Task: estimate the HSE06 on r2SCAN geometries result for an O atom (neighbours Ga at 1.84 Å (which has 3 O), Ga at 1.84 Å (4 O), Zn at 2.04 Å (5 O); 2.45 Å from the defect) at an O vacancy with one H 2.3 Å away (charge 0; as H on metal; the missing O was bonded to 1 Ga and 2 Zn; the metals nearest to the vacant site are Ga at 1.6 Å, Zn at 2.0 Å, Zn at 2.7 Å, Ga at 3.0 Å and Ga at 3.7 Å) in amorphous InGaZnO4 with a low mass density of 5.53 g cm⁻³ (remark: a learned potential made the glass; the structure isn't a minimum in HSE06; it may ionize in a larger cell; this form is never the stable one in HSE06).
Answer: net s spin on the atom (in its PAW sphere) 0.005 electrons and net p spin on the atom (in its PAW sphere) 0.043 electrons